{"compound": "Cu2SiTe3", "space_group": "Cc, monoclinic", "system": "temperature: 600, carriers: electrons, doping: 19", "method": "AMSET, without screening, in r²SCAN with spin-orbit coupling", "S (AMSET, n_e = 10¹⁹ cm⁻³, T = 600 K) [μV K⁻¹]": -348}
{"compound": "CuCdAlTe3", "space_group": "Cm, monoclinic", "method": "AMSET without the carriers' screening of phonons (r²SCAN's bands fitted to HSE06's, with spin-orbit coupling)", "S (AMSET, n_e = 10¹⁹ cm⁻³, T = 600 K) [μV K⁻¹]": -178, "electron POP scattering rate at 600 K (undoped crystal) [per ps]": 46.1, "POP share of the total electron scattering rate at 600 K (pure crystal) [%]": 92}
{"compound": "CdInSbTe", "space_group": "R3m", "method": "AMSET without the carriers' screening of phonons (r²SCAN's bands fitted to HSE06's, with spin-orbit coupling)", "S (AMSET, n_e = 10¹⁹ cm⁻³, T = 600 K) [μV K⁻¹]": -90, "electron POP scattering rate at 600 K (undoped crystal) [per ps]": 20.8, "POP share of the total electron scattering rate at 600 K (pure crystal) [%]": 92, "AMSET n-type conductivity at 600 K for n = 10¹⁹ cm⁻³ [S/cm]": 774}
{"compound": "alpha-BiTaO4", "system": "temperature: 600, bands: hse06, carriers: electrons, doping: 19", "method": "AMSET without the carriers' screening of phonons (r²SCAN's bands fitted to HSE06's, with spin-orbit coupling)", "S (AMSET, n_e = 10¹⁹ cm⁻³, T = 600 K) [μV K⁻¹]": -438, "AMSET-calculated power factor (PF) at 600 K, maximised over electron concentration [μW/(cm K²)]": 2.6, "AMSET-calculated best-axis power factor (PF) at 600 K, maximized over electron concentration [μW/(cm K²)]": 4.0, "ratio of the maximum n-type power factor along the best axis to the worst-axis power factor at the same carrier concentration (AMSET, 600 K)": 3.2, "maximum n-type thermoelectric figure of merit at 600 K for an assumed κ_L": 0.14}
{"compound": "ordered Ge0.125Si0.875", "space_group": "P-43m, cubic", "method": "AMSET without the carriers' screening of phonons (r²SCAN's bands fitted to HSE06's, with spin-orbit coupling)", "S (AMSET, n_e = 10¹⁹ cm⁻³, T = 600 K) [μV K⁻¹]": -358, "electron POP scattering rate at 600 K (undoped crystal) [per ps]": 0, "POP share of the total electron scattering rate at 600 K (pure crystal) [%]": 0.00}
{"compound": "ordered Sn0.25Ge0.5Si0.25", "space_group": "I-42d, tetragonal", "method": "AMSET without the carriers' screening of phonons (r²SCAN's bands fitted to HSE06's, with spin-orbit coupling)", "S (AMSET, n_e = 10¹⁹ cm⁻³, T = 600 K) [μV K⁻¹]": -387, "electron POP scattering rate at 600 K (undoped crystal) [per ps]": 4.0}
{"compound": "ScInTe3", "space_group": "R3m, rhombohedral", "system": "temperature: 600, bands: hse06, carriers: electrons, doping: 19", "method": "AMSET without the carriers' screening of phonons (r²SCAN's bands fitted to HSE06's, with spin-orbit coupling)", "S (AMSET, n_e = 10¹⁹ cm⁻³, T = 600 K) [μV K⁻¹]": -397, "AMSET-calculated power factor (PF) at 600 K, maximised over electron concentration [μW/(cm K²)]": 17.6, "AMSET-calculated best-axis power factor (PF) at 600 K, maximized over electron concentration [μW/(cm K²)]": 18.6, "ratio of the maximum n-type power factor along the best axis to the worst-axis power factor at the same carrier concentration (AMSET, 600 K)": 1.2, "maximum n-type thermoelectric figure of merit at 600 K for an assumed κ_L": 0.72}
{"compound": "CuIn3P2S2", "space_group": "Fmm2, orthorhombic", "system": "temperature: 600, bands: hse06, carriers: electrons, doping: 19", "method": "AMSET without the carriers' screening of phonons (r²SCAN's bands fitted to HSE06's, with spin-orbit coupling)", "S (AMSET, n_e = 10¹⁹ cm⁻³, T = 600 K) [μV K⁻¹]": -146, "AMSET-calculated power factor (PF) at 600 K, maximised over electron concentration [μW/(cm K²)]": 6.9, "AMSET-calculated best-axis power factor (PF) at 600 K, maximized over electron concentration [μW/(cm K²)]": 7.2, "ratio of the maximum n-type power factor along the best axis to the worst-axis power factor at the same carrier concentration (AMSET, 600 K)": 1.1, "maximum n-type thermoelectric figure of merit at 600 K for an assumed κ_L": 0.32}
{"compound": "Ag2ZnSiTe4", "space_group": "I-4, tetragonal", "method": "AMSET without the carriers' screening of phonons (r²SCAN's bands fitted to HSE06's, with spin-orbit coupling)", "S (AMSET, n_e = 10¹⁹ cm⁻³, T = 600 K) [μV K⁻¹]": -206, "electron POP scattering rate at 600 K (undoped crystal) [per ps]": 37.7}
{"compound": "BeZnGe2As4", "space_group": "I-4, tetragonal", "method": "AMSET without the carriers' screening of phonons (r²SCAN's bands fitted to HSE06's, with spin-orbit coupling)", "S (AMSET, n_e = 10¹⁹ cm⁻³, T = 600 K) [μV K⁻¹]": -302, "electron POP scattering rate at 600 K (undoped crystal) [per ps]": 15.3, "POP share of the total electron scattering rate at 600 K (pure crystal) [%]": 83, "AMSET n-type conductivity at 600 K for n = 10¹⁹ cm⁻³ [S/cm]": 291}
{"compound": "Bi2Te2S", "space_group": "R-3m, rhombohedral", "method": "AMSET without the carriers' screening of phonons (r²SCAN's bands fitted to HSE06's, with spin-orbit coupling)", "S (AMSET, n_e = 10¹⁹ cm⁻³, T = 600 K) [μV K⁻¹]": -301, "electron POP scattering rate at 600 K (undoped crystal) [per ps]": 93.6, "AMSET n-type conductivity at 600 K for n = 10¹⁹ cm⁻³ [S/cm]": 100}
{"compound": "AgCuHgSiTe4", "space_group": "I-4", "method": "AMSET without the carriers' screening of phonons (r²SCAN's bands fitted to HSE06's, with spin-orbit coupling)", "S (AMSET, n_e = 10¹⁹ cm⁻³, T = 600 K) [μV K⁻¹]": -121, "electron POP scattering rate at 600 K (undoped crystal) [per ps]": 36.9, "POP share of the total electron scattering rate at 600 K (pure crystal) [%]": 93}